Computed values

[HSE06 ΔSCF on r2SCAN+rVV10 geometries] bare, unpassivated amorphous InGaZnO4, O atom (bonded to C and Si, and to Zn of the surface) of intact adsorbed Si(OEt)4, coverage 0.86 per nm² (remark: its lab check passed, but had no case like this; one small patch, and a learned potential made the glass; at best metastable, as a reacted form is lower): O 1s core-level binding energy (CLBE, from the surface's pre-adsorption vacuum level, aligned to one measured peak) = 538.29 eV, ΔBE(O 1s) vs. the substrate peak = 2.25 eV
[RPBE on r2SCAN geometries] Cu in Fm-3m, Au on Cu's site at the top of the slip by 1/6[11-2] on (111) (remark: not checked against measurements): ΔE_seg (site adjacent to the fault plane, nearest position, negative = segregation favored) = -0.054 eV
[scalar-relativistic Hartree-Fock] neutral Kr atom interacting with a neutral Ir atom in vacuum, lowest electronic state found, relative to the separate atoms (remark: not checked against measurements): interaction potential at an internuclear distance of 0.35 Å = 9444.7 eV, interaction potential at an internuclear distance of 0.4 Å = 6499.2 eV, interaction potential at an internuclear distance of 0.45 Å = 4585.5 eV, interaction potential at an internuclear distance of 0.5 Å = 3262.7 eV, interaction potential at an internuclear distance of 0.6 Å = 1719.0 eV, interaction potential at an internuclear distance of 0.7 Å = 983.3 eV
[HSE] Ge, W_i diffusion, path: the lowest for long-range travel, charge 0 (remark: a change of spin could lower the barrier; a rival form or path lies close; the same calculation in r2SCAN missed its lab check): ΔP_min, lowest principal value of the transition-state elastic dipole tensor less the orientational average of the ground-state one (P > 0 for expansion) = 6.4 eV, intermediate principal component of the activation elastic dipole, saddle point minus orientation-averaged ground state (positive if it expands the crystal) = 7.1 eV, maximum eigenvalue of the elastic dipole difference P_saddle − ⟨Pgs⟩, with ⟨ ⟩ the average over orientations (positive = expansive) = 12.9 eV
[HSE06-D3(BJ)//r2SCAN+rVV10] amorphous SiO2 dried to 1.4 free OH per nm², with strained Si atoms exposed, reaction Si2H6 → SiH2(SiH3)* + H* (opening one of the surface's Si-O bonds), 1.45 nm² cell (remark: r2SCAN+rVV10 missed its lab check on barriers; one patch of a glass that a learned potential made; the slab has a lower form): ΔETS (vs. separated reactants) = -0.26 eV
[HSE06 on r2SCAN geometries] amorphous InGaZnO_x (In/Ga/Zn molar ratio 1/2/1), O atom (bonded to 1 In and 3 Ga at 1.87 to 2.16 Å), defect-free, quenched sample 1 (remark: such values missed their lab check; a learned potential made the glass): ¹⁷O NMR quadrupolar coupling parameter C_Q = 2.79 MHz
[ωB97M-V/SMD//B3LYP-D4] aqueous Si(OSiH3)2(OH)-OH + F⁻ reaction (Si–O cleavage, SiO2 cluster model), 3 further explicit waters, etchant at 1 mol/L, associative path (remark: this method missed its lab check; the change with temperature is unreliable): Gibbs energy of activation at 80 °C taken as the largest increase from the reactants or any preceding minimum = 100.7 kJ mol⁻¹, log10 of the Eyring rate constant per bond (s⁻¹) at 80 °C and 1 M etchant = -2.0
[dielectric-dependent r2SCAN hybrid on r2SCAN geometries] GaN in P63mc, #186, substitutional Mg on the Ga site at a perfect basal ⟨a⟩ screw dislocation, Burgers vector 1/3⟨11-20⟩, line along ⟨11-20⟩, core structure: shuffle set, in the middle of a six-membered ring, one defect per 12.7 Å of line (remark: the same calculation in r2SCAN missed its lab check in Si): defect–dislocation interaction energy at defect charge q = -1, with attraction counted as positive = 0.74 eV
[a collision-limit estimate on ωB97M-V//PBE0-D3(BJ)] gas-phase reaction ZrH(OMe)3 → ZrH(OMe)2 + OMe (remark: not checked against measurements): upper bound on log10(k∞/s⁻¹) at 200 °C = -35.1, upper bound on log10(k∞/s⁻¹) at 300 °C = -25.5, upper bound on log10(k∞/s⁻¹) at 400 °C = -18.8
[r2SCAN+rVV10//rev-vdW-DF2] adsorbed SiH4 + adsorbed Cl → adsorbed SiH3 + adsorbed HCl on Si-terminated tetragonal WSi2(112) (remark: not checked against measurements): ΔE_rxn (species adsorbed separately) = 0.70 eV
[r²SCAN] amorphous In-Zn-O with In:Zn = 1:3, Zn atom (bonded to 4 O; 3.21 Å from the defect) at an O vacancy (charge +2; the missing O was bonded to 2 In and 2 Zn; nearest metals In at 1.6 Å, Zn at 2.8 Å, In at 2.8 Å, Zn at 3.2 Å and Zn at 3.2 Å) (remark: not checked against measurements; a learned potential made the glass; includes a lasting rearrangement of the glass; without the cell's charged background, about 0.2 eV higher per unit of positive charge; with the core hole its sign may differ): Zn 1s binding energy shift without final-state effects, relative to the Zn average in the defect-free film = 0.02 eV, Zn 1s binding energy shift without final-state effects, relative to the same atom in the absence of the defect = 0.15 eV
[r2SCAN-D4//ωB97X-D3(BJ)] Cl-loss channel forming VOCl2⁻ in DEA to gaseous VOCl3 (remark: not checked against measurements): reaction threshold energy from thermochemistry at 0 K = 1.11 eV
[r²SCAN] Cu vacancy on Al-terminated C2/m CuAl(11-1), top atoms shifted to the lowest form found in the cut's own cell, cell with β = 125° (remark: not checked against measurements; its lowest form is Al vacancy plus Al on Cu's site; this form of the face wouldn't be stable in equilibrium): effective formation energy, measured from the perfectly stoichiometric bulk crystal at 300 °C = -0.06 eV
[ωB97M-V/SMD//B3LYP-D4] first intermediate in the aqueous cleavage of the Si-O bond of Si(OSiH3)(OH)F-OSiH3 (a cluster model of SiO2) by acid hydrolysis with H3O⁺, 3 further explicit waters, etchant at 1 mol/L, associative path; at this point: adduct: WBI(Si–O_leaving) = 0.70, IAO charge on the central Si atom = 1.93 e, intrinsic atomic orbital (IAO) charge of the departing oxygen = -1.02 e
[transition-state theory on rev-vdW-DF2//r2SCAN+rVV10] otherwise clean Si(001)-2×1, strained by +3.0% in its plane, reaction BH2* → BH* + H* (decomposition of an adsorbed fragment; the group's H moves to a surface Si atom that is three or more bonds from its site, and its B atom bonds to a surface Si atom that is two bonds from its site) at the two atoms of one dimer (Si-BH2 and Si-H), 2.51 nm² cell (remark: r2SCAN+rVV10 missed its lab check on barriers; a bare dimer is flat rather than buckled in some state; a spin crossing wasn't calculated; on this stretched face a flat dimer may be lower; the surface rearranged as it relaxed): log k (base 10, s⁻¹), 400 °C = -1.5, log k (base 10, s⁻¹), 600 °C = 1.9, log k (base 10, s⁻¹), 800 °C = 4.1, log k (base 10, s⁻¹), 1000 °C = 5.5
[harmonic transition-state theory on RPBE//rev-vdW-DF2] cleavage of chlorine from surface-bound SiHCl3, with SiHCl2 and Cl both staying adsorbed, on Mo5Si3(110) terminated by silicon: log10 kb (s⁻¹ per site, unit coverages) at 300 °C = -7.0, common logarithm of the reaction probability per molecule striking the surface from the gas at 300 °C = -13.3